DFT results

crystal, symmetry, system, method, remark, result, lab value
Zr3V3C2N4, #156, -, hybrid DFT (HSE06), -, electronic DOS in a window of about ±0.4 eV centered on the Fermi energy 0.342 states/eV per atom, -
TaCr2C2N, #38, -, DFT (PBEsol), -, electronic DOS in a window of about ±0.4 eV centered on the Fermi energy 0.348 states/eV per atom; highest phonon frequency at q = 0 for the cell used in the calculation 704.0 cm^-1, -
β-Sn, I41/amd, -, HISS, -, electronic DOS in a window of about ±0.4 eV centered on the Fermi energy 0.390 states/eV per atom, -
HfNbN2, #187, 3 + 3 superlattice, rVV10, -, electronic DOS in a window of about ±0.4 eV centered on the Fermi energy 0.317 states/eV per atom, -
V2CN, #38, on the lattice of Ta2CN, DFT (r2SCAN), -, electronic DOS in a window of about ±0.4 eV centered on the Fermi energy 0.564 states/eV per atom, -
Zr2Pt2Se7Te, #156, +1% uniaxial strain along [1-100], optB86b-vdW, -, electronic DOS in a window of about ±0.4 eV centered on the Fermi energy 0.270 states/eV per atom, -
RuAl (ruthenium aluminide), #123, -, DFT (r2SCAN), -, electronic DOS in a window of about ±0.4 eV centered on the Fermi energy 0.734 states/eV per atom, -
SrNbP2O8, #12, -, HISS, "doubtful: a missing or small moment may come from starting with too little spin, or none", electronic DOS in a window of about ±0.4 eV centered on the Fermi energy 0.184 states/eV per atom, -
ScZn2, #74, on the lattice of TmZn2, DFT (LDA), -, electronic DOS in a window of about ±0.4 eV centered on the Fermi energy 0.771 states/eV per atom, -
Ni3Sb, #194, -, DFT (PBEsol), -, electronic DOS in a window of about ±0.4 eV centered on the Fermi energy 0.801 states/eV per atom; highest phonon frequency at q = 0 for the cell used in the calculation 265.1 cm^-1, -
Cr2NiPtN, #123, -, r²SCAN+rVV10, -, electronic DOS in a window of about ±0.4 eV centered on the Fermi energy 0.823 states/eV per atom; spin polarization near the Fermi level 41.99 %; largest atomic spin magnetic moment 2.929 μB, -
Co2AlSi, #123, -, DFT (LDA), -, electronic DOS in a window of about ±0.4 eV centered on the Fermi energy 0.595 states/eV per atom; spin polarization near the Fermi level 2.76 %; largest atomic spin magnetic moment 0.474 μB, -
FeSn2 (iron distannide), #140, -, BEEF-vdW, not the ground state, electronic DOS in a window of about ±0.4 eV centered on the Fermi energy 0.639 states/eV per atom; spin polarization near the Fermi level -27.10 %; largest atomic spin magnetic moment 1.935 μB, "ordered moment = 1.64 μB (C16 (CuAl2 type), for Fe, 5 K)"
MnVCo6Ga4, #12, -, r²SCAN+rVV10, doubtful, electronic DOS in a window of about ±0.4 eV centered on the Fermi energy 0.488 states/eV per atom; spin polarization near the Fermi level 16.77 %; largest atomic spin magnetic moment 3.303 μB; mixing enthalpy with respect to Cmmm MnCo3Ga2 and Cmmm VCo3Ga2 -17.05 meV/atom, -
Si3C, #156, at 12 GPa, WC, -, electronic DOS in a window of about ±0.4 eV centered on the Fermi energy 0.317 states/eV per atom, -
Ti4CuAgAl6, C2/m, -, rev-vdW-DF2, -, electronic DOS in a window of about ±0.4 eV centered on the Fermi energy 0.534 states/eV per atom, -